compound & space group & method & onset of opposite-spin states below the top of the valence band [eV] & CBM offset between the two spin channels [eV] \\
\hline
cubic CoIrSnTi & No. 216 & r2SCAN & 0.39 & 0.34 \\